First-principles data

With r2SCAN, we obtain for Pt migration by the interstitial mechanism in rutile SnO2 in P42/mnm (path: the lowest for long-range travel along one line, charge +2) (remark: not checked against measurements) an Em of 1.10 eV, a migration volume (positive if pressure raises the barrier) of -0.3 Å³, a biaxial strain sensitivity of the activation energy for migration, (001) plane, tension positive of -21 meV/% and a change in migration barrier per unit tensile strain, uniaxial stress along [100] of -4 meV/%.